- F6 Mg1 Mo1 (R-3), neutral Mg antisite on the Mo site (Mg<sub>Mo</sub>), 32 atoms per supercell: HSE (remark: doubtful: the run may have ended in a false, metastable or unconverged electronic or spin state) density of states within about 0.4 eV of the Fermi level 0.127 states/eV per atom, spin polarisation near the Fermi level 100 %, largest spin moment on one atom 0.839 μB
- Al2 Cu2 Ir1 Pt1 Zr2 (P-4m2): vdW-DF-C09 density of states within about 0.4 eV of the Fermi level 0.496 states/eV per atom
- Mo2 S8 W1 Zr1 (P-6m2), neutral Mo vacancy (V<sub>Mo</sub>), 36 atoms per supercell: rVV10 density of states within about 0.4 eV of the Fermi level 0.195 states/eV per atom
- C1 Si3 (P-6m2): GFN1-xTB (tight binding) density of states within about 0.4 eV of the Fermi level 0.204 states/eV per atom
- Ga1 Hf3 N1 (Cmcm), neutral Hf vacancy (V<sub>Hf</sub>) (15-fold site), 30 atoms per supercell: GGA-PBEsol density of states within about 0.4 eV of the Fermi level 0.509 states/eV per atom
- N5 Nb1 Ti3 Zr1 (R3m): SOGGA density of states within about 0.4 eV of the Fermi level 0.411 states/eV per atom
- Cu3 Ga1 Ge4 Y2 (P-4m2), neutral Y antisite on the Ge site (Y<sub>Ge</sub>) (site 2 of 3), 30 atoms per supercell: GGA-PBEsol density of states within about 0.4 eV of the Fermi level 0.360 states/eV per atom
- Ti2TaAg3Al6 (I4mm), neutral Ta-on-Ag antisite (next to 6 Ag, 2 Al and 4 Ti), 48-atom cell: HSE density of states within about 0.4 eV of the Fermi level 0.473 states/eV per atom
- Ag1 Br1 Cl1, freestanding sheet: GFN1-xTB (tight binding) (remark: doubtful: it relaxed to a cell whose proportions differ from the given one's by over 8%) density of states within about 0.4 eV of the Fermi level 0.852 states/eV per atom
- Rh1 Y1 Zn1 (P31m): HSE density of states within about 0.4 eV of the Fermi level 0.419 states/eV per atom
- Nb5 Ta2 Ti1 (I4/mmm), neutral Ti antisite on the Nb site (Ti<sub>Nb</sub>) (next to 8 Nb), 32 atoms per supercell: HSE density of states within about 0.4 eV of the Fermi level 1.277 states/eV per atom
- Au2 Cu3 Pd3 (Pmmm), Pd-site Ni (Ni<sub>Pd</sub>) (site 2 of 3), 1 in every 12 substituted: r²SCAN+rVV10 density of states within about 0.4 eV of the Fermi level 0.534 states/eV per atom
- BaLaPd2Sb2 (P-3m1): r²SCAN+SOC (remark: doubtful) density of states within about 0.4 eV of the Fermi level 0.402 states/eV per atom
- A15 Mo<sub>3</sub>Pt: r²SCAN+SOC density of states within about 0.4 eV of the Fermi level 0.972 states/eV per atom
- Sn7Ge2Si5 (R3m): GGA-PBEsol density of states within about 0.4 eV of the Fermi level 0.114 states/eV per atom
- Al1 Ga2 Hf3 Ni1 Rh2 (Cm), neutral Hf vacancy (V<sub>Hf</sub>) (site 2 of 2), 27 atoms per supercell: HSE density of states within about 0.4 eV of the Fermi level 0.459 states/eV per atom
- Sc4 Zn1 (I4/mmm), Zn-site Li (Li<sub>Zn</sub>), 1 in every 5 substituted: r²SCAN density of states within about 0.4 eV of the Fermi level 1.394 states/eV per atom
- Ag5 F6 (C2/m), neutral Ag vacancy (V<sub>Ag</sub>) (site 1 of 3), 33 atoms per supercell: GGA-PBEsol density of states within about 0.4 eV of the Fermi level 0.533 states/eV per atom
- Au1 Sb1 Sr2 (P4/mmm), neutral Au self-interstitial (Au<sub>i</sub>), 32 atoms per supercell: r²SCAN+SOC density of states within about 0.4 eV of the Fermi level 0.288 states/eV per atom
- Rh4 Sc5 Zr1 (P4/mmm), Sc-site Y (Y<sub>Sc</sub>) (site 1 of 3), 1 in every 20 substituted: GGA-PBEsol density of states within about 0.4 eV of the Fermi level 0.676 states/eV per atom
- Mo1 S3 Se3 Sn1 W1 (Cm): rev-vdW-DF2 density of states within about 0.4 eV of the Fermi level 0.292 states/eV per atom, energy of mixing from SnWMoS6 and SnWMoSe6 in the Cm structure 4.946 meV/atom
- CeLaO2 (R-3m): r²SCAN density of states within about 0.4 eV of the Fermi level 1.089 states/eV per atom
- Al3 Pt2 (P-3m1): OFR2 density of states within about 0.4 eV of the Fermi level 0.191 states/eV per atom
- Ca3 Mg1 N1 (Pm-3m), N-site P (P<sub>N</sub>), 1 in every 7 substituted: GGA-PBEsol density of states within about 0.4 eV of the Fermi level 0.693 states/eV per atom